DFT results

orthorhombic nickel monogermanide [Pnma, No. 62], (010) facet, 8.7 Å thick film; DFT (PBE); average nearest-neighbour interatomic distance: 2.338 Å; extent of the slab's atomic coordinates along the surface normal: 6.939 Å; minimum nearest-neighbour distance: 2.320 Å
ZrPI [P3m1, No. 156], ultrathin sheet, 3 ML; PBE+D3(BJ); average nearest-neighbour interatomic distance: 2.696 Å; vertical height h between the lowest and highest atoms: 15.93 Å; average layer-to-layer distance: 6.314 Å
TiAgAl$_{2}$ [P4/mmm, No. 123], (110) facet, 10.2 Å thick film; DFT (PBEsol); average nearest-neighbour interatomic distance: 2.755 Å; extent of the slab's atomic coordinates along the surface normal: 8.178 Å; minimum nearest-neighbour distance: 2.734 Å
Ge$_{5}$SiAsP$_{5}$ [Cm, No. 8], ultrathin sheet, 2 ML; PBE+D3(BJ); average nearest-neighbour interatomic distance: 2.344 Å; vertical height h between the lowest and highest atoms: 11.19 Å; average layer-to-layer distance: 6.220 Å
ordered Ta$_{0.5}$Nb$_{0.5}$ [Cmmm, No. 65], (010) facet, 13.9 Å thick film; DFT (PBEsol); average nearest-neighbour interatomic distance: 2.784 Å; extent of the slab's atomic coordinates along the surface normal: 11.42 Å; minimum nearest-neighbour distance: 2.759 Å
CrBr$_{2}$Cl, ultrathin sheet; DFT (PBEsol); average nearest-neighbour interatomic distance: 2.403 Å; vertical height h between the lowest and highest atoms: 2.939 Å; lattice constant a: 6.120 Å; unit-cell parameter b: 10.76 Å; average distance from Cl to its 2 nearest neighbors: 2.333 Å; average distance from Br to its 2 nearest neighbors: 2.474 Å
VMoC [I-4m2, No. 119], (100) facet, 8.3 Å thick film; DFT (PBEsol); average nearest-neighbour interatomic distance: 2.005 Å; extent of the slab's atomic coordinates along the surface normal: 6.517 Å; minimum nearest-neighbour distance: 1.943 Å
PtSeTe [P3m1, No. 156], (11-20) facet, 3.9 Å thick film; DFT (PBE); average nearest-neighbour interatomic distance: 2.522 Å; extent of the slab's atomic coordinates along the surface normal: 2.450 Å; minimum nearest-neighbour distance: 2.511 Å
vanadium(II) selenide (VSe) [P6$_{3}$/mmc, No. 194], (10-10) facet, 6.3 Å thick film; DFT (PBEsol); average nearest-neighbour interatomic distance: 2.369 Å; extent of the slab's atomic coordinates along the surface normal: 5.176 Å; minimum nearest-neighbour distance: 2.239 Å
NbWO$_{4}$ [Cmmm, No. 65], (100) facet, 14.0 Å thick film; DFT (r2SCAN); average nearest-neighbour interatomic distance: 1.964 Å; extent of the slab's atomic coordinates along the surface normal: 13.68 Å; minimum nearest-neighbour distance: 1.814 Å
CsCl-type cobalt monosilicide, (110) facet, 5.8 Å thick film; DFT (PBEsol); average nearest-neighbour interatomic distance: 2.340 Å; extent of the slab's atomic coordinates along the surface normal: 4.077 Å; minimum nearest-neighbour distance: 2.291 Å
YIn2Cu3O6 [C2/m], (010) surface, 15.2 Å film; DFT (PBEsol); average nearest-neighbour interatomic distance: 1.902 Å; extent of the slab's atomic coordinates along the surface normal: 13.53 Å; minimum nearest-neighbour distance: 1.799 Å
ZrSi2-type hafnium disilicide, (100) facet, 7.3 Å thick film; DFT (PBEsol); average nearest-neighbour interatomic distance: 2.506 Å; extent of the slab's atomic coordinates along the surface normal: 6.022 Å; minimum nearest-neighbour distance: 2.342 Å
CdZnSe2 [P3m1], (11-20) surface, 6.3 Å film; DFT (PBE); average nearest-neighbour interatomic distance: 2.487 Å; extent of the slab's atomic coordinates along the surface normal: 4.690 Å; minimum nearest-neighbour distance: 2.404 Å
titania(B), (100) facet, 11.6 Å thick film; DFT-LDA; average nearest-neighbour interatomic distance: 1.829 Å; extent of the slab's atomic coordinates along the surface normal: 10.03 Å; minimum nearest-neighbour distance: 1.726 Å
Ga3AlAs2Bi2 [Cm], (010) surface, 4.3 Å film; DFT (PBE); average nearest-neighbour interatomic distance: 2.528 Å; extent of the slab's atomic coordinates along the surface normal: 3.260 Å; minimum nearest-neighbour distance: 2.447 Å
SnMoS$_{4}$ [Cm, No. 8], ultrathin sheet, 2 ML; PBE+D3(BJ); average nearest-neighbour interatomic distance: 2.442 Å; vertical height h between the lowest and highest atoms: 8.882 Å; average layer-to-layer distance: 5.720 Å
ilmenite-type potassium metaantimonate, (11-20) facet, 11.0 Å thick film; DFT (PBE); average nearest-neighbour interatomic distance: 2.118 Å; extent of the slab's atomic coordinates along the surface normal: 10.83 Å; minimum nearest-neighbour distance: 1.866 Å
sinoite (disilicon dinitride oxide), (010) facet, 8.3 Å thick film; DFT (r2SCAN); average nearest-neighbour interatomic distance: 1.641 Å; extent of the slab's atomic coordinates along the surface normal: 6.937 Å; minimum nearest-neighbour distance: 1.600 Å
AgInSn [Cm, No. 8], (010) facet, 6.4 Å thick film; DFT (PBE); average nearest-neighbour interatomic distance: 2.982 Å; extent of the slab's atomic coordinates along the surface normal: 4.866 Å; minimum nearest-neighbour distance: 2.827 Å
K2NiF4-type Ba$_{2}$RuO$_{4}$, (001) facet, 20.0 Å thick film; DFT (PBEsol); average nearest-neighbour interatomic distance: 2.198 Å; extent of the slab's atomic coordinates along the surface normal: 17.41 Å; minimum nearest-neighbour distance: 1.967 Å
TiVS$_{2}$ [Pmc2$_{1}$, No. 26], (010) facet, 17.4 Å thick film; DFT (PBEsol); average nearest-neighbour interatomic distance: 2.326 Å; extent of the slab's atomic coordinates along the surface normal: 16.26 Å; minimum nearest-neighbour distance: 2.262 Å
stishovite (SiO2) [P42/mnm], (110) surface, 6.0 Å film; DFT (PBE); average nearest-neighbour interatomic distance: 1.708 Å; extent of the slab's atomic coordinates along the surface normal: 5.535 Å; minimum nearest-neighbour distance: 1.668 Å
BaPI [Cc, No. 9], (010) facet, 5.1 Å thick film; DFT (PBE) (remark: doubtful: the cells may differ in a second way, such as a distortion that only some of them made, so their differences needn't come from the stated change); average nearest-neighbour interatomic distance: 2.816 Å; extent of the slab's atomic coordinates along the surface normal: 4.192 Å; minimum nearest-neighbour distance: 2.567 Å
β-brass (CuZn) [Pm-3m, No. 221], (110) facet, 8.2 Å thick film; DFT (PBEsol); average nearest-neighbour interatomic distance: 2.524 Å; extent of the slab's atomic coordinates along the surface normal: 6.502 Å; minimum nearest-neighbour distance: 2.511 Å
AgAl$_{3}$, (11-20)-oriented slab, thickness ≈ 10 Å, Hg substituted for the outermost Ag; DFT (PBEsol); average nearest-neighbour interatomic distance: 2.737 Å; vertical height h between the lowest and highest atoms: 9.107 Å; separation between a replacement atom and the closest atom in the rest of the thin film: 2.753 Å
hcp elemental iron, (0001) facet, 3.8 Å thick film; DFT (PBEsol) (remark: doubtful); average nearest-neighbour interatomic distance: 2.275 Å; extent of the slab's atomic coordinates along the surface normal: 1.790 Å; minimum nearest-neighbour distance: 2.275 Å
ordered Mg$_{0.75}$Cd$_{0.25}$, (111)-oriented slab, thickness ≈ 8 Å, Ag substituted for the outermost Cd; DFT-LDA; average nearest-neighbour interatomic distance: 2.984 Å; vertical height h between the lowest and highest atoms: 5.226 Å; separation between a replacement atom and the closest atom in the rest of the thin film: 2.876 Å
copper (Cu), (111)-oriented slab, thickness ≈ 10 Å, In substituted for the outermost Cu; DFT (PBEsol); average nearest-neighbour interatomic distance: 2.530 Å; vertical height h between the lowest and highest atoms: 9.085 Å; separation between a replacement atom and the closest atom in the rest of the thin film: 2.872 Å
Fe2PtPd [Pmmm], (110) surface, 6.5 Å film; DFT (PBEsol); average nearest-neighbour interatomic distance: 2.595 Å; extent of the slab's atomic coordinates along the surface normal: 4.357 Å; minimum nearest-neighbour distance: 2.581 Å
CoNiAl$_{2}$ [P4/mmm, No. 123], (110) facet, 4.0 Å thick film; DFT (PBEsol); average nearest-neighbour interatomic distance: 2.455 Å; extent of the slab's atomic coordinates along the surface normal: 2.188 Å; minimum nearest-neighbour distance: 2.452 Å
L12 NbCo$_{3}$, (111) facet, 8.3 Å thick film; DFT (PBEsol); average nearest-neighbour interatomic distance: 2.472 Å; extent of the slab's atomic coordinates along the surface normal: 6.138 Å; minimum nearest-neighbour distance: 2.456 Å